MoTeSe [No. 62] by r2SCAN -> ε(0) 13.8
RbScTe2 [No. 166] by r2SCAN+rVV10 -> ε(0) 13.4